| Compound | Space group | Case | Functional | Remark | Result |
|---|---|---|---|---|---|
| sapphire (Al2O3) | - | fluorine–lanthanum defect pair (F_{O}–La_{Al}), charge 0, spin 1/2, about C1 symmetry, nucleus: O with 4 Al at 1.86 to 1.98 Å, 1.9 Å from the atom with the most spin | r2SCAN on HSE06 geometries | this charge is never the stable one | quadrupole coupling eQVzz/h of ¹⁷O 2.18 MHz; net spin on the atom (in its Voronoi cell) 0.036 electrons |
| alpha-quartz SiO2 | - | zirconium–oxygen defect pair (Zr_{Si}–O_{i}), charge +1, spin 1/2, about C1 symmetry, nucleus: O with 1 O at 1.31 Å and 1 Si at 1.71 Å, 1.31 Å from the atom with the most spin | r2SCAN on HSE06 geometries | - | quadrupole coupling eQVzz/h of ¹⁷O -13.0 MHz; net spin on the atom (in its Voronoi cell) 0.328 electrons |
| B1 MgO | - | titanium–vacancy defect pair (Ti_{Mg}–V_{O}), charge -1, spin 3/2, about C4v symmetry, nucleus: O with 6 Mg at 2.09 to 2.13 Å, 4.5 Å from the atom with the most spin, mean of 4 alike | r2SCAN on HSE06 geometries | - | quadrupole coupling eQVzz/h of ¹⁷O 0.06 MHz; net spin on the atom (in its Voronoi cell) -0.004 electrons |
| monoclinic HfO2 | P2_1/c | osmium-for-hafnium substitution, charge -1, spin 1/2, about C1 symmetry, nucleus: O with 1 Os at 2.01 Å and 2 Hf at 2.03 to 2.07 Å, 2.01 Å from the atom with the most spin | r2SCAN on HSE06 geometries | - | quadrupole coupling eQVzz/h of ¹⁷O -3.33 MHz; net spin on the atom (in its Voronoi cell) 0.034 electrons |
| monoclinic ZrO2 | P21/c | Hf on Zr's site next to Mg on Zr's site, charge -1, spin 1/2, about C1 symmetry, nucleus: O with 1 Mg at 2.18 Å, 1 Zr at 2.20 Å and 1 Hf at 2.23 Å, with the most spin | r2SCAN on HSE06 geometries | this charge is never the stable one | quadrupole coupling eQVzz/h of ¹⁷O -13.7 MHz; net spin on the atom (in its Voronoi cell) 0.793 electrons |
| rutile GeO2 | P42/mnm | Rh on Ge's site, charge 0, spin 1/2, about D2h symmetry, nucleus: O with 3 Ge at 1.87 to 1.92 Å, 3.46 Å from the atom with the most spin, mean of 4 alike | r2SCAN on HSE06 geometries | - | quadrupole coupling eQVzz/h of ¹⁷O 7.77 MHz; net spin on the atom (in its Voronoi cell) 0.002 electrons |
| ordered Hf0.5Zr0.5O2 | Pc | carbon–yttrium defect pair (C_{O}–Y_{Hf}), polar orthorhombic phase, Hf and Zr in alternate (001) planes, charge 0, spin 1/2, on the O site with 2 Hf and 2 Zr at a mean 2.19 Å, about C1 symmetry, nucleus: O with 2 Zr at 1.99 to 2.15 Å and 1 Y at 2.25 Å, 2.62 Å from the atom with the most spin | HSE06 | this charge is never the stable one; the sign means little, as η is near 1 | quadrupole coupling eQVzz/h of ¹⁷O 1.11 MHz; field-gradient asymmetry η 0.99 |
| hafnon (HfSiO4) | - | fluorine–yttrium defect pair (F_{O}–Y_{Hf}), charge +1, spin 1/2, about Cs symmetry, nucleus: O with 1 Si at 1.60 Å and 2 Hf at 2.14 to 2.30 Å, 2.66 Å from the atom with the most spin, mean of 2 alike | DD-PBE0 on HSE06 geometries | the sign means little, as η is near 1 | quadrupole coupling eQVzz/h of ¹⁷O -2.58 MHz |